First-principles data

## Zr₄CN₃ (Pm3̄m, No. 221)
PW91 results
formation energy per atom: -1.6 eV/atom

## Ta₃Al₂SiC₅ (P1, No. 1)
PBEsol results
formation energy per atom: 0.0 eV/atom

## SnSi₅ (P2₁/m, No. 11)
PBEsol results
formation energy per atom: 0.1 eV/atom

## LaRu₃SiGe (P6₃/mmc, No. 194)
PBEsol results
formation energy per atom: -0.5 eV/atom